First-principles data

We ran RPBE on ScTaC2 (11-20) (R-3m) (6.3 Å thin film) and found that its density of electronic states g(E) within roughly 0.2 eV on either side of the Fermi level is 0.185 states/eV per atom.
When a (100) surface slab of PdNiGeSi (film thickness ~8 Å, plane indexed on the ordered lattice) is calculated with r²SCAN, the density of electronic states g(E) within roughly 0.2 eV on either side of the Fermi level is 0.420 states/eV per atom.
We ran GGA-PBE on the (100) surface of Fe3PtNi2 (Cmmm) (7.3 Å film) and found that its density of electronic states g(E) within roughly 0.2 eV on either side of the Fermi level is 1.088 states/eV per atom, its spin polarisation in the vicinity of the Fermi level is -66.77 % and its max. atomic spin moment ms is 3.029 Bohr magnetons.
We ran GGA-PBE on Zr2CSn MAX phase (11-20) (5.1 Å thin film) and found that its density of electronic states g(E) within roughly 0.2 eV on either side of the Fermi level is 0.631 states/eV per atom.
We ran LDA on MnCoSi (100) (Pnma) (5.6 Å thin film) and found that its density of electronic states g(E) within roughly 0.2 eV on either side of the Fermi level is 0.831 states/eV per atom, its spin polarisation in the vicinity of the Fermi level is -25.82 % and its max. atomic spin moment ms is 3.184 Bohr magnetons.
We ran GGA-PBE on a (110) surface slab of TiTaSi4 (film thickness ~8 Å, plane indexed on the ordered lattice) and found that its density of electronic states g(E) within roughly 0.2 eV on either side of the Fermi level is 0.532 states/eV per atom.
When WCSe (Pmn21) is calculated with LDA, the density of electronic states g(E) within roughly 0.2 eV on either side of the Fermi level is 0.348 states/eV per atom.
When orthorhombic NiGe (001) (Pnma) (5.7 Å thin film) is calculated with GGA-PBE, the density of electronic states g(E) within roughly 0.2 eV on either side of the Fermi level is 0.547 states/eV per atom.
When Nb2Se3 (P21/m) is calculated with GGA-PBEsol, the density of electronic states g(E) within roughly 0.2 eV on either side of the Fermi level is 0.489 states/eV per atom.
We ran LDA (VWN) on a two-dimensional crystal of LiTa2S4 (P-3m1) (2L) and found that its density of electronic states g(E) within roughly 0.2 eV on either side of the Fermi level is 0.380 states/eV per atom.
We ran r²SCAN on CoNiAl2 (P4/mmm) and found that its density of electronic states g(E) within roughly 0.2 eV on either side of the Fermi level is 0.525 states/eV per atom and its ⟨vF⟩ is 3.958 10⁵ m/s.
We ran LDA on TiSe (100) (Pnma) (12.8 Å thin film) and found that its density of electronic states g(E) within roughly 0.2 eV on either side of the Fermi level is 1.002 states/eV per atom.